Simulation summary

A Zn atom (bonded to 5 O; 3.17 Å from the defect) at interstitial H (charge +1; as a hydroxyl; nearest metals Ga at 2.3 Å, Ga at 2.4 Å, In at 2.6 Å, Ga at 3.0 Å and Ga at 3.0 Å) in a-InGaZnO4 cooled at a rate of 3 × 10¹² K/s was studied in HSE06 on r2SCAN geometries (remark: such values missed their lab check; a learned potential made the glass), where its ⁶⁷Zn quadrupolar coupling constant C_Q equals -21.8 MHz.